HSE06 on r2SCAN geometries run on amorphous In-Ga-O with In:Ga = 3:1, O atom (bonded to 3 In; to 4 In without the defect; 2.40 Å from the defect) at an O vacancy holding one H (charge -1; as H on metal; the missing O was bonded to 4 In; nearest metals In at 1.7 Å, In at 2.3 Å, In at 2.4 Å, In at 2.7 Å and In at 3.2 Å) (remark: such values missed their lab check; a learned potential made the glass; it may ionize in a larger cell; metals trap two of the electrons, and in HSE06 such forms are almost never as stable as charge +1) finished: electric quadrupole coupling constant C_Q of the O-17 nucleus = 3.91 MHz
LAK on r2SCAN geometries run on amorphous Ga-Zn oxide (Ga:Zn = 1:2), O atom (bonded to 1 Ga and 2 Zn at 1.81 to 1.93 Å), defect-free, quenched sample 6 (remark: such values missed their lab check; a learned potential made the glass; the sign means little, as η is near 1) finished: electric quadrupole coupling constant C_Q of the O-17 nucleus = 3.98 MHz
LAK on r2SCAN geometries run on amorphous Ga-Zn oxide (Ga:Zn = 5:1), O atom (bonded to 1 Ga and 2 Zn at 1.82 to 1.94 Å), defect-free, quenched sample 7 (remark: such values missed their lab check; a learned potential made the glass) finished: electric quadrupole coupling constant C_Q of the O-17 nucleus = 4.39 MHz
HSE06 on r2SCAN geometries run on amorphous In-Ga-O with In:Ga = 2:1, O atom (bonded to 4 In; 2.32 Å from the defect) at interstitial H (charge +1; as a hydroxyl; nearest metals In at 2.3 Å, In at 2.5 Å, In at 2.8 Å, In at 2.8 Å and In at 2.8 Å) (remark: such values missed their lab check; a learned potential made the glass) finished: electric quadrupole coupling constant C_Q of the O-17 nucleus = -2.60 MHz
r²SCAN run on amorphous Ga-Zn-O with Ga:Zn = 1:1, O atom (of a hydroxyl; neighbours Ga at 1.88 Å (which has 4 O), Zn at 1.99 Å (4 O); H at 0.985 Å; 0.99 Å from the defect) at interstitial H (charge -1; as a hydroxyl; nearest metals Zn at 2.4 Å, Ga at 2.5 Å, Ga at 2.6 Å, Zn at 2.6 Å and Ga at 2.9 Å) (remark: such values missed their lab check; a learned potential made the glass; metals trap two of the electrons) finished: electric quadrupole coupling constant C_Q of the O-17 nucleus = 6.62 MHz, EFG tensor asymmetry = 0.76
HSE06 on r2SCAN geometries run on amorphous In-Zn oxide (In:Zn = 5:1), O atom (bonded to 3 In and 1 Zn; 3.00 Å from the defect) (the lower in coupling of 2 such) at an O vacancy (charge +2; the missing O was bonded to 1 In and 2 Zn; nearest metals In at 2.2 Å, Zn at 2.3 Å, Zn at 2.5 Å, In at 3.2 Å and In at 3.7 Å) (remark: such values missed their lab check; a learned potential made the glass) finished: electric quadrupole coupling constant C_Q of the O-17 nucleus = 1.90 MHz
HSE06 on r2SCAN geometries run on amorphous oxide with a metal composition of In:Ga:Zn = 3:2:1, O atom (of a hydroxyl; neighbours Ga at 2.04 Å (which has 5 O), Zn at 2.19 Å (5 O), In at 2.21 Å (7 O); H at 0.974 Å; 0.97 Å from the defect) at interstitial H (charge +1; as a hydroxyl; nearest metals Zn at 2.3 Å, Ga at 2.4 Å, In at 2.6 Å, Ga at 3.0 Å and In at 3.0 Å) (remark: such values missed their lab check; a learned potential made the glass) finished: electric quadrupole coupling constant C_Q of the O-17 nucleus = -4.95 MHz, EFG tensor asymmetry = 0.43
LAK on r2SCAN geometries run on amorphous Ga-Zn oxide (Ga:Zn = 1:5), O atom (neighbours Zn at 1.92 Å (which has 3 O), Zn at 1.99 Å (4 O), Zn at 2.00 Å (4 O), Zn at 2.06 Å (3 O); 2.91 Å from the defect) at an O vacancy holding two H (charge 0; as two H on metals; the missing O was bonded to 2 Ga and 1 Zn; nearest metals Ga at 1.8 Å, Zn at 2.0 Å, Ga at 2.8 Å, Zn at 3.2 Å and Zn at 3.3 Å) (remark: such values missed their lab check; a learned potential made the glass; includes a lasting rearrangement of the glass; the sign means little, as η is near 1) finished: electric quadrupole coupling constant C_Q of the O-17 nucleus = -2.25 MHz, EFG tensor asymmetry = 0.99
r²SCAN run on amorphous InGaZnO4 of low density (4.75 g/cm³), O atom (bonded to 2 In, 1 Ga and 1 Zn; 3.62 Å from the defect) at an O vacancy (charge +2; the missing O was bonded to 3 In and 1 Ga; nearest metals In at 2.0 Å, In at 2.2 Å, Ga at 2.4 Å, In at 2.8 Å and Zn at 3.6 Å) (remark: such values missed their lab check; a learned potential made the glass; includes a lasting rearrangement of the glass) finished: electric quadrupole coupling constant C_Q of the O-17 nucleus = 2.98 MHz, EFG tensor asymmetry = 0.44
r²SCAN run on amorphous In-Ga-O with In:Ga = 1:5, O atom (bonded to 3 Ga; 2.81 Å from the defect) at an O vacancy (charge +2; the missing O was bonded to 3 Ga; nearest metals Ga at 1.9 Å, Ga at 1.9 Å, Ga at 2.0 Å, Ga at 3.5 Å and Ga at 3.6 Å) (remark: such values missed their lab check; a learned potential made the glass) finished: electric quadrupole coupling constant C_Q of the O-17 nucleus = 5.97 MHz, EFG tensor asymmetry = 0.20
r²SCAN run on amorphous In-Ga-O with In:Ga = 1:2, O atom (bonded to 1 In and 2 Ga; 2.91 Å from the defect) at an O vacancy (charge 0; the missing O was bonded to 3 Ga; nearest metals Ga at 1.6 Å, Ga at 1.7 Å, Ga at 2.3 Å, Ga at 2.9 Å and Ga at 3.1 Å) (remark: such values missed their lab check; a learned potential made the glass) finished: electric quadrupole coupling constant C_Q of the O-17 nucleus = 5.90 MHz, EFG tensor asymmetry = 0.83
LAK on r2SCAN geometries run on amorphous oxide with a metal composition of In:Ga:Zn = 2:1:3, O atom (bonded to 1 In and 3 Zn; 2.65 Å from the defect) at an O vacancy holding one H (charge -1; as H on metal; the missing O was bonded to 2 In and 2 Zn; nearest metals Zn at 1.7 Å, In at 1.8 Å, Zn at 2.0 Å, In at 2.4 Å and In at 3.5 Å) (remark: such values missed their lab check; a learned potential made the glass; it may ionize in a larger cell; metals trap two of the electrons, and in HSE06 such forms are almost never as stable as charge +1) finished: electric quadrupole coupling constant C_Q of the O-17 nucleus = -2.65 MHz
HSE06 on r2SCAN geometries run on amorphous Ga-Zn-O with Ga:Zn = 2:1, O atom (bonded to 2 Ga and 1 Zn; 2.67 Å from the defect) at an O vacancy holding one H (charge +1; as H on metal; the missing O was bonded to 2 Ga and 1 Zn; nearest metals Ga at 2.1 Å, Zn at 2.4 Å, Ga at 2.5 Å, Ga at 2.6 Å and Zn at 3.2 Å) (remark: such values missed their lab check; a learned potential made the glass) finished: electric quadrupole coupling constant C_Q of the O-17 nucleus = 5.26 MHz
r²SCAN run on amorphous oxide with a metal composition of In:Ga:Zn = 1:2:1, O atom (bonded to 1 In and 2 Ga; 2.92 Å from the defect) at an O vacancy with one H 3.5 Å away (charge -1; as H on metal; the missing O was bonded to 1 In and 2 Ga; the metals nearest to the vacant site are In at 1.5 Å, Ga at 1.7 Å, In at 2.6 Å, Ga at 2.9 Å and Ga at 3.2 Å) (remark: such values missed their lab check; a learned potential made the glass; metals trap two of the electrons, and in HSE06 such forms are almost never as stable as charge +1) finished: electric quadrupole coupling constant C_Q of the O-17 nucleus = 5.95 MHz, EFG tensor asymmetry = 0.71
LAK on r2SCAN geometries run on amorphous In-Ga-O with In:Ga = 1:1, O atom (bonded to 3 In; 3.95 Å from the defect) at an O vacancy holding one H (charge -1; as H on metal; the missing O was bonded to 4 In; nearest metals In at 2.0 Å, In at 2.1 Å, In at 2.3 Å, In at 2.4 Å and In at 3.8 Å) (remark: such values missed their lab check; a learned potential made the glass; it may ionize in a larger cell; metals trap two of the electrons, and in HSE06 such forms are almost never as stable as charge +1) finished: electric quadrupole coupling constant C_Q of the O-17 nucleus = 4.59 MHz
HSE06 on r2SCAN geometries run on amorphous oxide with a metal composition of In:Ga:Zn = 1:4:1, O atom (bonded to 2 In, 1 Ga and 1 Zn; 2.83 Å from the defect) at interstitial H (charge +1; as a hydroxyl; nearest metals Zn at 2.5 Å, Ga at 2.6 Å, In at 2.6 Å, Ga at 2.8 Å and Ga at 2.8 Å) (remark: such values missed their lab check; a learned potential made the glass; includes a lasting rearrangement of the glass) finished: electric quadrupole coupling constant C_Q of the O-17 nucleus = -3.22 MHz
LAK on r2SCAN geometries run on amorphous In-Zn oxide (In:Zn = 2:1), O atom (bonded to 3 In; 3.81 Å from the defect) at an O vacancy (charge +2; the missing O was bonded to 2 In and 1 Zn; nearest metals In at 2.1 Å, Zn at 2.4 Å, In at 3.0 Å, Zn at 3.0 Å and In at 3.2 Å) (remark: such values missed their lab check; a learned potential made the glass; includes a lasting rearrangement of the glass) finished: electric quadrupole coupling constant C_Q of the O-17 nucleus = 2.60 MHz
r2SCAN with semicore states run on am-Ga2O3, O atom (bonded to 3 Ga at 1.81 to 2.03 Å), melt-quench model no. 7, without defects (remark: such values missed their lab check; a learned potential made the glass) finished: electric quadrupole coupling constant C_Q of the O-17 nucleus = 6.19 MHz
r²SCAN run on amorphous In-Zn-O with In:Zn = 1:3, O atom (bonded to 1 In and 3 Zn; to 4 Zn without the defect; 2.95 Å from the defect) at an O vacancy (charge +2; the missing O was bonded to 1 In and 2 Zn; nearest metals Zn at 2.2 Å, In at 2.2 Å, Zn at 2.2 Å, Zn at 2.5 Å and Zn at 2.8 Å) (remark: such values missed their lab check; a learned potential made the glass) finished: electric quadrupole coupling constant C_Q of the O-17 nucleus = 1.69 MHz, EFG tensor asymmetry = 0.71
HSE06 on r2SCAN geometries run on amorphous oxide with a metal composition of In:Ga:Zn = 3:1:2, O atom (bonded to 4 In; 3.12 Å from the defect) at an O vacancy holding two H (charge 0; as two H on metals; the missing O was bonded to 4 In; nearest metals In at 2.1 Å, In at 2.2 Å, In at 2.5 Å, In at 2.5 Å and Ga at 3.6 Å) (remark: such values missed their lab check; a learned potential made the glass) finished: electric quadrupole coupling constant C_Q of the O-17 nucleus = -1.68 MHz
HSE06 on r2SCAN geometries run on amorphous oxide with a metal composition of In:Ga:Zn = 1:3:6, O atom (bonded to 1 Ga and 3 Zn; 3.35 Å from the defect) at an O vacancy (charge 0; the missing O was bonded to 2 Ga and 2 Zn; nearest metals Ga at 1.5 Å, Zn at 1.6 Å, Zn at 2.3 Å, Ga at 2.7 Å and Ga at 3.5 Å) (remark: such values missed their lab check; a learned potential made the glass; the sign means little, as η is near 1) finished: electric quadrupole coupling constant C_Q of the O-17 nucleus = -2.16 MHz
LAK on r2SCAN geometries run on amorphous oxide with a metal composition of In:Ga:Zn = 5:1:6, O atom (bonded to 2 In and 2 Zn at 2.00 to 2.34 Å), melt-quench model no. 6, without defects (remark: such values missed their lab check; a learned potential made the glass; the sign means little, as η is near 1) finished: electric quadrupole coupling constant C_Q of the O-17 nucleus = -2.51 MHz
HSE06 on r2SCAN geometries run on amorphous In-Zn-O with In:Zn = 1:5, O atom (of a hydroxyl; neighbours Zn at 2.07 Å (which has 4 O), Zn at 2.10 Å (4 O), In at 2.20 Å (5 O); H at 0.982 Å; 0.98 Å from the defect) at interstitial H (charge -1; as a hydroxyl; nearest metals Zn at 2.3 Å, Zn at 2.3 Å, Zn at 2.6 Å, In at 2.6 Å and In at 2.6 Å) (remark: such values missed their lab check; a learned potential made the glass; metals trap two of the electrons, and in HSE06 such forms are almost never as stable as charge +1) finished: electric quadrupole coupling constant C_Q of the O-17 nucleus = -5.33 MHz, EFG tensor asymmetry = 0.29
LAK on r2SCAN geometries run on amorphous oxide with a metal composition of In:Ga:Zn = 1:1:4, O atom (bonded to 1 In and 3 Zn at 1.93 to 2.46 Å), melt-quench model no. 5, without defects (remark: such values missed their lab check; a learned potential made the glass) finished: electric quadrupole coupling constant C_Q of the O-17 nucleus = -1.32 MHz